DFT results

Calculations on non-crystalline Ge–Sb–Se (19 at.% Ge, 27 at.% Sb and 54 at.% Se) with r2SCAN+rVV10 (remark: a learned potential made the glass; this method failed its lab check; its conductivities tend to be low) yield a κAF(100 K) of 0.147 W m⁻¹ K⁻¹, a κAF(150 K) of 0.156 W m⁻¹ K⁻¹, a κAF(200 K) of 0.159 W m⁻¹ K⁻¹, a κAF(250 K) of 0.161 W m⁻¹ K⁻¹, a κAF(400 K) of 0.163 W m⁻¹ K⁻¹ and a κAF(500 K) of 0.163 W m⁻¹ K⁻¹.

Calculations on non-crystalline In–As–Se (6 at.% In, 34 at.% As and 60 at.% Se) with r2SCAN+rVV10 (remark: a learned potential made the glass; this method failed its lab check; its conductivities tend to be low) yield a κAF(600 K) of 0.151 W m⁻¹ K⁻¹.

With r2SCAN+rVV10, we obtain for non-crystalline As–Se (18 at.% As and 82 at.% Se) (remark: a learned potential made the glass; this method failed its lab check; its conductivities tend to be low) a κAF(600 K) of 0.143 W m⁻¹ K⁻¹.

With r2SCAN+rVV10, we obtain for non-crystalline lanthanum aluminum oxide (La0.72Al0.28O1.5) (remark: a learned potential made the glass; this method failed its lab check; its conductivities tend to be low) a κAF(600 K) of 0.814 W m⁻¹ K⁻¹.

Calculations on non-crystalline silicon calcium oxide (Ca/(Si+Ca) = 0.34) with r2SCAN+rVV10 (remark: a learned potential made the glass; this method failed its lab check; its conductivities tend to be low) yield a κAF(100 K) of 0.436 W m⁻¹ K⁻¹, a κAF(150 K) of 0.591 W m⁻¹ K⁻¹, a κAF(200 K) of 0.693 W m⁻¹ K⁻¹, a κAF(250 K) of 0.765 W m⁻¹ K⁻¹, a κAF(400 K) of 0.889 W m⁻¹ K⁻¹ and a κAF(500 K) of 0.933 W m⁻¹ K⁻¹.

Calculations on non-crystalline Ge–Te–Se (35 at.% Ge, 27 at.% Te and 38 at.% Se) with r2SCAN+rVV10 (remark: a learned potential made the glass; this method failed its lab check; its conductivities tend to be low) yield a κAF(600 K) of 0.140 W m⁻¹ K⁻¹.

With r2SCAN+rVV10, we obtain for non-crystalline titanium niobium gallium zirconium oxide (Nb/(Ti+Nb+Ga+Zr) = 0.17, Ga/(Ti+Nb+Ga+Zr) = 0.09, Zr/(Ti+Nb+Ga+Zr) = 0.07) (remark: a learned potential made the glass; this method failed its lab check; its conductivities tend to be low) a κAF(600 K) of 1.29 W m⁻¹ K⁻¹.

Calculations on non-crystalline lanthanum titanium oxide (Ti/(La+Ti) = 0.39) with r2SCAN+rVV10 (remark: a learned potential made the glass; this method failed its lab check; its conductivities tend to be low) yield a κAF(600 K) of 0.893 W m⁻¹ K⁻¹.

Calculations on non-crystalline SiMgLaON (21.5 at.% Si, 15.9 at.% Mg, 3.3 at.% La, 50.5 at.% O and 8.9 at.% N) with r2SCAN+rVV10 (remark: a learned potential made the glass; this method failed its lab check; its conductivities tend to be low) yield a κAF(100 K) of 0.452 W m⁻¹ K⁻¹, a κAF(150 K) of 0.659 W m⁻¹ K⁻¹, a κAF(200 K) of 0.805 W m⁻¹ K⁻¹, a κAF(250 K) of 0.908 W m⁻¹ K⁻¹, a κAF(400 K) of 1.08 W m⁻¹ K⁻¹ and a κAF(500 K) of 1.14 W m⁻¹ K⁻¹.

Calculations on non-crystalline As–Te–Se (16 at.% As, 6 at.% Te and 78 at.% Se) with r2SCAN+rVV10 (remark: a learned potential made the glass; this method failed its lab check; its conductivities tend to be low) yield a κAF(100 K) of 0.124 W m⁻¹ K⁻¹, a κAF(150 K) of 0.130 W m⁻¹ K⁻¹, a κAF(200 K) of 0.132 W m⁻¹ K⁻¹, a κAF(250 K) of 0.134 W m⁻¹ K⁻¹, a κAF(400 K) of 0.135 W m⁻¹ K⁻¹ and a κAF(500 K) of 0.135 W m⁻¹ K⁻¹.

Calculations on non-crystalline zinc gallium tungsten oxide (Ga/(Zn+Ga+W) = 0.26, W/(Zn+Ga+W) = 0.13) with r2SCAN+rVV10 (remark: a learned potential made the glass; this method failed its lab check; its conductivities tend to be low) yield a κAF(100 K) of 0.423 W m⁻¹ K⁻¹, a κAF(150 K) of 0.537 W m⁻¹ K⁻¹, a κAF(200 K) of 0.610 W m⁻¹ K⁻¹, a κAF(250 K) of 0.660 W m⁻¹ K⁻¹, a κAF(400 K) of 0.737 W m⁻¹ K⁻¹ and a κAF(500 K) of 0.760 W m⁻¹ K⁻¹.

With r2SCAN+rVV10, we obtain for non-crystalline In–As–Te (20 at.% In, 8 at.% As and 72 at.% Te) (remark: a learned potential made the glass; this method failed its lab check; its conductivities tend to be low) a κAF(100 K) of 0.127 W m⁻¹ K⁻¹, a κAF(150 K) of 0.132 W m⁻¹ K⁻¹, a κAF(200 K) of 0.134 W m⁻¹ K⁻¹, a κAF(250 K) of 0.135 W m⁻¹ K⁻¹, a κAF(400 K) of 0.136 W m⁻¹ K⁻¹ and a κAF(500 K) of 0.136 W m⁻¹ K⁻¹.

With r2SCAN+rVV10, we obtain for non-crystalline B0.808N0.192:H (27 at.% H, mass density 2.428 g cm⁻³) (remark: a learned potential made the glass; the glass is under strong stress; the alloy has partly unmixed; this method failed its lab check; its conductivities tend to be low) a κAF(100 K) of 0.439 W m⁻¹ K⁻¹, a κAF(150 K) of 0.767 W m⁻¹ K⁻¹, a κAF(200 K) of 1.06 W m⁻¹ K⁻¹, a κAF(250 K) of 1.30 W m⁻¹ K⁻¹, a κAF(400 K) of 1.78 W m⁻¹ K⁻¹ and a κAF(500 K) of 1.95 W m⁻¹ K⁻¹.

With r2SCAN+rVV10, we obtain for non-crystalline C:H (44 at.% H, mass density 1.779 g cm⁻³) (remark: a learned potential made the glass; this method failed its lab check; its conductivities tend to be low) a κAF(600 K) of 1.25 W m⁻¹ K⁻¹.

With r2SCAN+rVV10, we obtain for non-crystalline In-Sn-Ga-O (cation ratio In:Sn:Ga = 41:40:19) (remark: a learned potential made the glass; this method failed its lab check; its conductivities tend to be low) a κAF(600 K) of 0.901 W m⁻¹ K⁻¹.

With r2SCAN+rVV10, we obtain for non-crystalline yttrium zirconium silicon hafnium oxide (Zr/(Y+Zr+Si+Hf) = 0.18, Si/(Y+Zr+Si+Hf) = 0.09, Hf/(Y+Zr+Si+Hf) = 0.07) (remark: a learned potential made the glass; this method failed its lab check; its conductivities tend to be low) a κAF(600 K) of 0.980 W m⁻¹ K⁻¹.

Calculations on non-crystalline tantalum titanium oxide (Ti/(Ta+Ti) = 0.3) with r2SCAN+rVV10 (remark: a learned potential made the glass; this method failed its lab check; its conductivities tend to be low) yield a κAF(100 K) of 0.368 W m⁻¹ K⁻¹, a κAF(150 K) of 0.507 W m⁻¹ K⁻¹, a κAF(200 K) of 0.609 W m⁻¹ K⁻¹, a κAF(250 K) of 0.685 W m⁻¹ K⁻¹, a κAF(400 K) of 0.814 W m⁻¹ K⁻¹ and a κAF(500 K) of 0.858 W m⁻¹ K⁻¹.

With r2SCAN+rVV10, we obtain for amorphous Hf60Y34Nb6 oxide (remark: a learned potential made the glass; this method failed its lab check; its conductivities tend to be low) a κAF(100 K) of 0.428 W m⁻¹ K⁻¹, a κAF(150 K) of 0.589 W m⁻¹ K⁻¹, a κAF(200 K) of 0.708 W m⁻¹ K⁻¹, a κAF(250 K) of 0.793 W m⁻¹ K⁻¹, a κAF(400 K) of 0.925 W m⁻¹ K⁻¹ and a κAF(500 K) of 0.966 W m⁻¹ K⁻¹.

Calculations on amorphous In65Hf24Zr11 oxide with r2SCAN+rVV10 (remark: a learned potential made the glass; this method failed its lab check; its conductivities tend to be low) yield a κAF(600 K) of 0.924 W m⁻¹ K⁻¹.

With r2SCAN+rVV10, we obtain for non-crystalline SiON (37.3 at.% Si, 38.9 at.% O and 23.8 at.% N) (remark: a learned potential made the glass; the cells have voids; this method failed its lab check; its conductivities tend to be low) a κAF(100 K) of 0.454 W m⁻¹ K⁻¹, a κAF(150 K) of 0.696 W m⁻¹ K⁻¹, a κAF(200 K) of 0.876 W m⁻¹ K⁻¹, a κAF(250 K) of 1.01 W m⁻¹ K⁻¹, a κAF(400 K) of 1.25 W m⁻¹ K⁻¹ and a κAF(500 K) of 1.34 W m⁻¹ K⁻¹.

With r2SCAN+rVV10, we obtain for non-crystalline hafnium zirconium titanium oxide (Hf0.56Zr0.39Ti0.05O2) (remark: a learned potential made the glass; this method failed its lab check; its conductivities tend to be low) a κAF(600 K) of 1.05 W m⁻¹ K⁻¹.

With r2SCAN+rVV10, we obtain for non-crystalline silicon zirconium lanthanum oxide (Zr/(Si+Zr+La) = 0.36, La/(Si+Zr+La) = 0.26) (remark: a learned potential made the glass; this method failed its lab check; its conductivities tend to be low) a κAF(100 K) of 0.387 W m⁻¹ K⁻¹, a κAF(150 K) of 0.524 W m⁻¹ K⁻¹, a κAF(200 K) of 0.620 W m⁻¹ K⁻¹, a κAF(250 K) of 0.687 W m⁻¹ K⁻¹, a κAF(400 K) of 0.798 W m⁻¹ K⁻¹ and a κAF(500 K) of 0.835 W m⁻¹ K⁻¹.

Calculations on amorphous Hf40La36Zr24 oxynitride with 25% N with r2SCAN+rVV10 (remark: a learned potential made the glass; this method failed its lab check; its conductivities tend to be low) yield a κAF(600 K) of 0.851 W m⁻¹ K⁻¹.

Calculations on non-crystalline silicon yttrium boron oxide (Y/(Si+Y+B) = 0.31, B/(Si+Y+B) = 0.13) with r2SCAN+rVV10 (remark: a learned potential made the glass; this method failed its lab check; its conductivities tend to be low) yield a κAF(600 K) of 0.874 W m⁻¹ K⁻¹.

With r2SCAN+rVV10, we obtain for amorphous Si62N38 at 2.332 g/cm³ (remark: a learned potential made the glass; this method failed its lab check; its conductivities tend to be low) a κAF(600 K) of 0.997 W m⁻¹ K⁻¹.

With r2SCAN+rVV10, we obtain for non-crystalline SiLaAlON (27.8 at.% Si, 7.9 at.% La, 5.8 at.% Al, 23.4 at.% O and 35.1 at.% N) (remark: a learned potential made the glass; this method failed its lab check; its conductivities tend to be low) a κAF(100 K) of 0.378 W m⁻¹ K⁻¹, a κAF(150 K) of 0.583 W m⁻¹ K⁻¹, a κAF(200 K) of 0.738 W m⁻¹ K⁻¹, a κAF(250 K) of 0.853 W m⁻¹ K⁻¹, a κAF(400 K) of 1.06 W m⁻¹ K⁻¹ and a κAF(500 K) of 1.12 W m⁻¹ K⁻¹.

Calculations on non-crystalline Zr-Si-O (cation ratio Zr:Si = 79:21) with r2SCAN+rVV10 (remark: a learned potential made the glass; this method failed its lab check; its conductivities tend to be low) yield a κAF(600 K) of 1.10 W m⁻¹ K⁻¹.

Calculations on non-crystalline hafnium silicon aluminum oxide (Si/(Hf+Si+Al) = 0.34, Al/(Hf+Si+Al) = 0.26) with r2SCAN+rVV10 (remark: a learned potential made the glass; this method failed its lab check; its conductivities tend to be low) yield a κAF(100 K) of 0.347 W m⁻¹ K⁻¹, a κAF(150 K) of 0.486 W m⁻¹ K⁻¹, a κAF(200 K) of 0.590 W m⁻¹ K⁻¹, a κAF(250 K) of 0.667 W m⁻¹ K⁻¹, a κAF(400 K) of 0.802 W m⁻¹ K⁻¹ and a κAF(500 K) of 0.849 W m⁻¹ K⁻¹.

With r2SCAN+rVV10, we obtain for amorphous Si44N32C24 at 2.489 g/cm³ (remark: a learned potential made the glass; this method failed its lab check; its conductivities tend to be low) a κAF(600 K) of 1.36 W m⁻¹ K⁻¹.

With r2SCAN+rVV10, we obtain for non-crystalline Si:H (7 at.% H, mass density 2.303 g cm⁻³) (remark: a learned potential made the glass; this method failed its lab check; its conductivities tend to be low) a κAF(100 K) of 0.437 W m⁻¹ K⁻¹, a κAF(150 K) of 0.571 W m⁻¹ K⁻¹, a κAF(200 K) of 0.647 W m⁻¹ K⁻¹, a κAF(250 K) of 0.693 W m⁻¹ K⁻¹, a κAF(400 K) of 0.753 W m⁻¹ K⁻¹ and a κAF(500 K) of 0.768 W m⁻¹ K⁻¹.

Calculations on amorphous Ge14Sb14As8Te64 with r2SCAN+rVV10 (remark: a learned potential made the glass; this method failed its lab check; its conductivities tend to be low) yield a κAF(100 K) of 0.137 W m⁻¹ K⁻¹, a κAF(150 K) of 0.142 W m⁻¹ K⁻¹, a κAF(200 K) of 0.144 W m⁻¹ K⁻¹, a κAF(250 K) of 0.145 W m⁻¹ K⁻¹, a κAF(400 K) of 0.146 W m⁻¹ K⁻¹ and a κAF(500 K) of 0.146 W m⁻¹ K⁻¹.

Calculations on non-crystalline magnesium aluminum boron silicon oxide (Al/(Mg+Al+B+Si) = 0.34, B/(Mg+Al+B+Si) = 0.14, Si/(Mg+Al+B+Si) = 0.08) with r2SCAN+rVV10 (remark: a learned potential made the glass; this method failed its lab check; its conductivities tend to be low) yield a κAF(100 K) of 0.547 W m⁻¹ K⁻¹, a κAF(150 K) of 0.826 W m⁻¹ K⁻¹, a κAF(200 K) of 1.02 W m⁻¹ K⁻¹, a κAF(250 K) of 1.16 W m⁻¹ K⁻¹, a κAF(400 K) of 1.37 W m⁻¹ K⁻¹ and a κAF(500 K) of 1.44 W m⁻¹ K⁻¹.